DFT results

PrCu2In (Fm-3m) was studied in r2SCAN, for the best-conducting or the mean polarisation (remark: above a zero of ε1 at 1.33 eV that is too damped to count), where its energy of the lowest plasmon for the best-conducting or the mean polarisation equals 12.34 eV.

Ca4Ni3In16 (P4/mmm) was studied in DFT-r2SCAN, where its formation energy equals -0.35 eV/atom.

Within DFT-r2SCAN, Au2InGa (Pmmn) is found to have a width of the hyperbolic range of photon energy of 0.00 eV, a chroma C* of 1, a lightness L* of 91, a redness a* of -1, a yellowness b* of 0.0 and a least plasma energy over polarisations of 6.93 eV.

Within r2SCAN+rVV10, ReTeSe (F-43m) is found to have a lattice thermal conductivity in its best direction at 300 K by the Boltzmann equation in r2SCAN of 10.71 W/(m K).

Within r2SCAN+rVV10, Sr2Ga3 (Cmcm) is found to have a bulk modulus of 41 GPa.

Within strained cells' stresses (r2SCAN+rVV10), Mg2HgTe3 (Imm2) (temperature: 600, bands: hse06, carriers: electrons, doping: 19) is found to have a longitudinal modulus, as AMSET was given it of 57 GPa.

Within DFT-r2SCAN, YZnGa (P6_3/mmc) is found to have a volume of 20.1 Å³/atom.

CrGeSe3 (R-3) was studied in r2SCAN+rVV10 (remark: without scattering by spins), where its lattice thermal conductivity along a at 300 K by the Boltzmann equation in r2SCAN equals 19.28 W/(m K), its lattice thermal conductivity along b at 300 K by the Boltzmann equation in r2SCAN equals 19.28 W/(m K), its lattice thermal conductivity along c at 300 K by the Boltzmann equation in r2SCAN equals 2.04 W/(m K), its mean lattice thermal conductivity with one isotope of each element at 300 K by the Boltzmann equation in r2SCAN equals 14.01 W/(m K) and its lattice thermal conductivity in r2SCAN with dispersion forces at 300 K in the best direction equals 19.3 W/(m K).

C15 ZrW2 was studied in r2SCAN, for the best-conducting or the mean polarisation (remark: above a zero of ε1 at 0.68 eV that is too damped to count), where its energy of the lowest plasmon for the best-conducting or the mean polarisation equals 10.54 eV.

the Y3AlN(210) surface (Pm-3m) was studied in DFT-r2SCAN, where its surface energy equals 1.53 J/m2.

Within r2SCAN+rVV10, InAsTe3 (P2_1/m) is found to have a formation energy of -0.19 eV/atom.

Within DFT-PBEsol, LiTi4N5 (I4/m) is found to have a density of 4.92 g/cm³, an energy above competing phases of -2 meV/atom and a states at Fermi level of 0.26 per eV per atom.

Within Boltzmann equation in r2SCAN+rVV10, with O's mass set to 127.6, manganosite (manganous oxide) (temperature: 300, mass of: O, mass: 127.6) is found to have a mean width of the phonons, as a share of their frequency, at 300 K by the Boltzmann equation in r2SCAN, with one element's mass changed of 4.25 %, a share of the lattice thermal conductivity that is tunnelling between modes at 300 K by the Boltzmann equation in r2SCAN, with one element's mass changed of 3.47 %, a share of the heat-carrying phonons' scattering that is by four-phonon collisions at 300 K by the Boltzmann equation in r2SCAN, with one element's mass changed of 19.3 % and a free path beyond which half of the heat is carried at 300 K by the Boltzmann equation in r2SCAN, with one element's mass changed of 12.8 nm.

the La2C(10-17) surface (R-3m) was studied in DFT-r2SCAN, where its surface energy equals 0.68 J/m2.

Within r2SCAN+rVV10, SbAs3Se6 (P-1) is found to have a volume of 26.9 Å³/atom.

Within r2SCANh, Ruddlesden–Popper Ba3Sn2O7 is found to have a static dielectric constant of 16.5.

Within DFT-r2SCAN, Ba3MgSn3 (Cmcm) is found to have a formation energy of -0.67 eV/atom.

Within r2SCAN+rVV10, InGeTe3 (P-31m) is found to have a density of 5.94 g/cm³, an energy above competing phases of -25 meV/atom and a cohesive energy of 3.11 eV/atom.

Within r2SCAN, quasi-harmonic to first order, alpha-zinc pyrovanadate is found to have a mean linear thermal expansion at 300 K by r2SCAN of 1.5 10⁻⁶/K, a mean linear thermal expansion from 300 to 1000 K by r2SCAN of 2.7 10⁻⁶/K, a mean Grüneisen parameter at 300 K by r2SCAN of 0.10, a thermal pressure coefficient at 300 K by r2SCAN of 0.23 MPa/K, a thermal expansion along a at 300 K by r2SCAN of 1.0 10⁻⁶/K and a thermal expansion along b at 300 K by r2SCAN of 5.4 10⁻⁶/K.

ZrBe2 (P6/mmm) was studied in r2SCAN, from the Fermi surface, where its mean plasma frequency equals 4.96 eV.

Within DFT-r2SCAN, SrZn2O3 (Cmc2_1) is found to have a formation energy of -2.07 eV/atom.

lithium zirconium nitride (Li2ZrN2) (P-3m1) was studied in DFT-HSE06, where its theoretical band gap equals 2.77 eV.

Within r2SCANh, InIrO4 (P2_1/c) is found to have a net magnetic moment of 0.00 μB/atom.

Within DFT-HSE06, Pr2CuFeO6 (P2_1/c) (remark: without scattering by spins) is found to have a lattice thermal conductivity along a at 300 K by the Boltzmann equation in HSE06 of 6.12 W/(m K), a lattice thermal conductivity along b at 300 K by the Boltzmann equation in HSE06 of 4.62 W/(m K), a lattice thermal conductivity along c at 300 K by the Boltzmann equation in HSE06 of 6.16 W/(m K), a mean lattice thermal conductivity with one isotope of each element at 300 K by the Boltzmann equation in HSE06 of 5.61 W/(m K) and a lattice thermal conductivity in its best direction at 300 K by the Boltzmann equation in HSE06 of 6.17 W/(m K).